Computed values

Bi₂Si₃O₆(BO₃)₂ (I2₁3) by DFT-r2SCAN → computed least direct gap 4.72 eV
Li₃PS₄ (lithium thiophosphate) (Cm) by DFT-r2SCAN → computed least direct gap 3.15 eV
CsCuSe (Cmcm) by DFT-PBEsol → computed least direct gap 1.47 eV
CsAsCl₆ (P1) by DFT-HSE06 → computed least direct gap 3.84 eV
HoCuSnCl6 (P3) by DFT-HSE06 (remark: 4f levels left out) → computed least direct gap 4.03 eV
LuSeBr (Pmmn) by HSE06+D3 → computed least direct gap 3.05 eV, density 6.58 g/cm³, energy above competing phases 2 meV/atom
CdSiSe₃ (I4̄2d) by DFT-HSE06 → computed least direct gap 2.89 eV
Li2Nd2Ti3O10 (P21/c) by DFT-HSE06 (remark: 4f levels left out) → computed least direct gap 3.96 eV [experiment: Li2Nd2Ti3O10 (I4/mmm): band gap 3.65 eV (powder)]
InTiNbO₆ (P4₂nm) by DFT-HSE06 → computed least direct gap 3.73 eV, density 5.63 g/cm³, energy above competing phases 57 meV/atom
LiHgBS3 (P-6c2) by r2SCAN+rVV10 → computed least direct gap 2.01 eV
SnBrF (Pnma) by DFT-HSE06 → computed least direct gap 4.11 eV
Sr₂HgS₃ (C2/m) by DFT-HSE06 → computed least direct gap 3.80 eV, density 4.39 g/cm³, energy above competing phases 39 meV/atom
NaLaZr₂O₆ (Pmc2₁) by DFT-HSE06 → computed least direct gap 5.84 eV
NaBeAs (P6₃/mmc) by DFT-HSE06 → computed least direct gap 2.26 eV
K₂SiP₂ (Ibam) by r2SCAN+rVV10 → computed least direct gap 2.01 eV
chalcopyrite copper gallium sulfide by DFT-HSE06 → computed least direct gap 2.20 eV [experiment: band gap 2.33 eV]
Ba₂PdO₃ (Immm) by DFT-r2SCAN → computed least direct gap 0.81 eV
Rb₂PbGeBr₆ (P2₁) by DFT-HSE06 → computed least direct gap 2.84 eV
K₂TaSbO₆ (P23) by DFT-HSE06 → computed least direct gap 4.96 eV
Tl₂Sn₂Te₃ (R3̄m) by DFT-HSE06 → computed least direct gap 0.43 eV
BiHgO₂Br (P2₁/m) by DFT-HSE06 → computed least direct gap 3.15 eV
PbAcO2Cl (Cmcm) by DFT-HSE06 → computed least direct gap 4.46 eV
GaSbO₃ (R3m) by DFT-HSE06 → computed least direct gap 4.63 eV
PbTe (lead telluride) (R3̄m) by DFT-r2SCAN → computed least direct gap 0.29 eV [experiment: PbTe (rocksalt, Fm-3m): smallest direct gap 0.32 eV (300 K)]